DFT results

dissociative ionization of gas-phase NbFCl3 by electron impact to give NbFCl2⁺ + Cl + 2e⁻ was studied in B2GP-PLYP-D3(BJ)//ωB97X-D3(BJ) (remark: not checked against measurements), where its thermochemical threshold energy at 0 K equals 12.22 eV. Within RPBE//rev-vdW-DF2, the reaction N2H4* → 2 NH2* on Mo(110) precovered with 2.3 (Cp) per nm² (1.75 nm² cell) is found to have an activation barrier from the adsorbed reactant of 0.23 eV and a reverse activation barrier from the separately adsorbed products of 2.97 eV. V_O with added H near the a-Al2O3/a-InGaZnO4 interface (5.1 Å into the amorphous Al2O3 from interface 2) was studied in HSE06 hybrid DFT (remark: one site in one model; shallow levels aren't counted; the passivant doesn't stay bonded at the defect; includes a wider rearrangement of the stack; its depth differs with its charge), where its stable charge across the gap of amorphous InGaZnO4 equals 3 e. single V atom on free-standing ML 1T-SnS2 with a top-bottom S vacancy pair at the shortest possible separation was studied in HSE06+rVV10 on r2SCAN+rVV10 geometries (remark: not checked against measurements; may not be converged; a trap on the path costs more to leave; assumes that the spin changes freely), where its barrier to pass through the sheet from where it lands equals 0.96 eV. the reaction Rh(acac)3* → Rh(CH3C(O)CHC(CH2)O)(acac)2* + H* on Rh(111) precovered with 5.7 CO per nm² (1.57 nm² cell, acac: acetylacetonate) was studied in harmonic transition-state theory on optB88-vdW//rev-vdW-DF2 (remark: the same calculation in rev-vdW-DF2 missed its lab check on clean surfaces' barriers; may be too fast, as any rise to the separated fragments isn't counted), where its log10 of the forward rate constant in s⁻¹ (200 °C) equals 9.2, its log10 of the forward rate constant in s⁻¹ (300 °C) equals 9.8 and its log10 of the forward rate constant in s⁻¹ (400 °C) equals 10.3. A self-supporting film (orientation (100), thickness 1.1 nm) of cobalt monosilicide (P213, cubic) (20 atomic layers, both faces Co/Si-terminated and cut 0.87 Å above the next Co/Si layer, with 5.2 O atoms/nm² adsorbed in an ordered layer on the top face) was studied in RPBE on rescaled r2SCAN geometries (remark: another spin state competes), where its density of states at the Fermi level (per atom of the conductor) equals 0.525 states/(eV atom). An F atom (bonded to Si of the surface) of reacted CF3 (split into CF2 (on Co and Si) and F (on Si)) on CoSi2(111) without adsorbates, its outer trilayer consisting of one Co plane between two Si planes (coverage 0.91 per nm²) was studied in PBEsol ΔSCF on r2SCAN+rVV10 geometries (remark: its lab check passed, but had no case like this; other products may be lower), where its core-level F 1s binding energy (from the Fermi level, calibrated to one measured line) equals 684.62 eV. Within r2SCAN meta-GGA, an O atom (bonded to 2 Ga and 1 Zn; to 2 Ga and 2 Zn without the defect; 2.22 Å from the defect) at an O vacancy (charge +2; the missing O was bonded to 1 In, 1 Ga and 1 Zn; nearest metals Ga at 2.1 Å, Zn at 2.1 Å, In at 2.5 Å, Ga at 3.0 Å and Zn at 3.4 Å) in amorphous InGaZnO4 (remark: such values missed their lab check; a learned potential made the glass) is found to have a quadrupole coupling C_Q of ¹⁷O of 4.08 MHz and a field-gradient asymmetry η of 0.29. S on O's site next to interstitial Cu in alpha-quartz SiO2 (P3221) (charge +1) was studied in r2SCAN meta-GGA, where its Bader charge of O (one atom 3.9 Å from the defect's centre) equals -1.63 e and its Bader charge of Si (one atom 4.0 Å from the defect's centre) equals 3.26 e. Within r2SCAN ΔSCF, an O atom (neighbours In at 2.13 Å (which has 5 O), In at 2.22 Å (5 O), In at 2.25 Å (5 O), In at 2.31 Å (6 O); 2.76 Å from the defect) at an O vacancy (charge +2; the missing O was bonded to 3 In; nearest metals In at 2.2 Å, In at 2.2 Å, In at 2.8 Å, In at 3.3 Å and In at 3.6 Å) in amorphous indium-zinc oxide (2:1 In:Zn) (remark: not checked against measurements; a learned potential made the glass; includes a lasting rearrangement of the glass; without the cell's charged background, about 0.2 eV higher per unit of positive charge) is found to have a core-level O 1s binding-energy shift (relative to its element's mean in the defect-free film) of 1.03 eV. An H atom (neighbours Zn at 1.65 Å (which has 4 O), Zn at 1.81 Å (4 O); nearest O at 2.47 and 2.47 Å) at interstitial H (charge -1; as H on metal; nearest metals Zn at 1.7 Å, Zn at 1.8 Å, In at 2.8 Å, Zn at 2.9 Å and Zn at 3.1 Å) in amorphous indium-zinc oxide (1:1 In:Zn) was studied in LAK on r2SCAN geometries (remark: such values missed their lab check, which had only other elements; a learned potential made the glass; usually not the lowest form at this charge), where its quadrupole coupling C_Q of ²H equals 0.066 MHz and its field-gradient asymmetry η equals 0.09. Within LAK with a full core hole on r2SCAN geometries, an O atom (neighbours Ga at 1.83 Å (which has 4 O), Zn at 1.96 Å (4 O), In at 2.19 Å (6 O), In at 2.40 Å (6 O)) in amorphous phase of In-Ga-Zn-O with 5:1:3 cation stoichiometry (defect-free, quenched sample 1, 1 eV broadening, energy scale calibrated to ZnO's measured peak) (remark: such values missed their lab check; a learned potential made the glass) is found to have an onset of the O K-edge absorption (where the cross-section reaches 0.25 Mb) of 532.47 eV, a centroid of the O K-edge absorption (over 528 to 548 eV) of 538.56 eV, a peak energy of the O K-edge absorption (1st of 4 peaks) of 534.0 eV, a peak energy of the O K-edge absorption (2nd of 4 peaks) of 536.6 eV, a peak energy of the O K-edge absorption (3rd of 4 peaks) of 539.6 eV and a peak energy of the O K-edge absorption (4th of 4 peaks) of 546.6 eV.